Ba2MgZr3O9 [P4/mmm, tetragonal] was studied in r2SCAN+rVV10, where its net spin moment equals 0.0 Bohr magnetons per atom.

ThPd [Pnma, orthorhombic] was studied in r²SCAN, where its formation enthalpy equals -0.8 eV per atom.

Within DD-RSH-CAM with spin-orbit coupling, orthorhombic zinc silicon nitride [Pna21, orthorhombic] is found to have a calculated DD-RSH-CAM direct–fundamental gap difference E_g,dir − E_g of 0.37 eV.

Y5Ni6(010) [Cmmm, orthorhombic] was studied in the study of adsorption in HSE06 (starting from r2SCAN's structures) (remark: on one of two sides that nearly tie), where its hydrogen adsorption energy calculated with the HSE06 hybrid functional equals -0.91 eV, its HSE06 adsorption energy of CO equals -2.119 eV and its ΔE_ads(H) − ΔE_ads(CO) (HSE06) equals 1.20 eV.

Within the study of doping limits (r2SCAN, against HSE06's band edges), Ba6ThO8 [Fm-3m, cubic] is found to have a depth of the n-type pinning level below the bottom of the conduction band of -0.18 eV and an E_F − E_V at the p-type doping limit of 1.34 eV.

Within r2SCANh, TiBe16Ge7Si8P32 [I-4] is found to have a calculated bandgap of 1.8 eV.

Within the study of a defect (r2SCAN, against HSE06's band edges, with one trapped carrier's self-interaction removed), In_Sn in Bi12SnO20 [I23, cubic] is found to have a defect formation energy E_f (E_F at midgap, most favorable chemical potentials) of -0.08 eV and a formation energy of the defect on its preferred site (Fermi level at midgap, most favourable chemical potentials) of -0.08 eV.

Within the study of a defect (r2SCAN, against HSE06's band edges), Co_Si in Ca3Si2P4 [P21/c, monoclinic] is found to have a defect formation energy E_f (E_F at midgap, most favorable chemical potentials) of 1.37 eV.

Ti5Ni2Zn4(001) [I4/mmm, tetragonal] (slab: large) was studied in the study of adsorption in BEEF-vdW (on RPBE's structures), where its BEEF-vdW uncertainty in the adsorption energy of CO equals 0.11 eV.

Within r²SCAN, the (110) surface of SrWN3 [C2/m] is found to have an E_surf of 1.0 J m⁻².

Within r²SCAN, LaIrSi3 [I4mm, tetragonal] is found to have a D_calc of 7.60 g/cm^3, an energy above the convex hull of competing phases of -60 meV atom⁻¹, a cohesion energy of 5.91 eV per atom and an electronic density of states at the Fermi level N(E_F) of 0.31 per eV per atom.

sulvanite-type Cu3NbTe4 was studied in r2SCAN+rVV10, where its average volume per atom equals 27 Å³ per atom.

Within r²SCAN, Hf3Nb2As3(10-10) [P63/mcm, hexagonal] is found to have a workfunction of 4.4 eV.

Within GW (G₀W₀@r2SCAN), 2H-silicon carbide [P63mc, hexagonal] (start: r²SCAN) is found to have a calculated bandgap of 3.5 eV. Experiment gives SiC (P63mc) a band gap of 3.3 eV (2H, 298 K, indirect, approximate).

ordered Mg0.25Cd0.75S [Pmn21, orthorhombic] was studied in r2SCAN+rVV10, where its formation enthalpy equals -1.0 eV per atom.

Zr3ON [C2/m] was studied in r²SCAN, where its D_calc equals 6.98 g/cm^3, its energy above the convex hull of competing phases equals 122 meV atom⁻¹, its cohesion energy equals 6.81 eV per atom and its electronic density of states at the Fermi level N(E_F) equals 0.43 per eV per atom.

chalcopyrite cadmium tin arsenide(110) was studied in RPBE (remark: relaxed again to a volume 9% larger than its try's), where its ΔE_C (RPBE) equals 4.13 eV.

wurtzite-derived Zn3MoN4 was studied in r²SCAN, where its lowest antisite pair formation energy equals 4.08 eV.

Within the study of doping limits (r2SCAN, against HSE06's band edges), orthorhombic yttrium orthoaluminate is found to have a depth of the n-type pinning level below the bottom of the conduction band of 1.70 eV and an E_F − E_V at the p-type doping limit of 0.87 eV.

Within r2SCAN+U, scaled to measurement, perovskite cesium calcium chloride is found to have an E_em(Mn²⁺) from r²SCAN+U of 2.21 eV.

LiTmSiO4 [Pnma, orthorhombic] was studied in r²SCAN, where its incompressibility equals 99 GPa.

Within HSE, monocalcium aluminate (CaAl2O4) [Pna21, orthorhombic] is found to have a calculated bandgap of 6.2 eV.

Within G0W0 with spin-orbit coupling, AsTeSe2 [P1, triclinic] is found to have a calculated bandgap of 1.6 eV.

Bi3AsTe3 [P21/m, monoclinic] was studied in HSE06+D3, where its calculated minimum vertical gap between the valence and conduction bands equals 0.38 eV, its calculated electronic band gap E_g with SOC included equals 0.00 eV, its D_calc equals 8.30 g/cm^3 and its energy above the convex hull of competing phases equals 88 meV atom⁻¹.